First-principles data

According to HSE06 on r2SCAN geometries, a Zn atom (bonded to 4 O at 1.87 to 2.13 Å) in amorphous InGaZnO4 cooled from the melt at 270 K/ps (defect-free quenched configuration #5) (remark: such values missed their lab check; a learned potential made the glass) has a quadrupole coupling C_Q of ⁶⁷Zn of 25.8 MHz.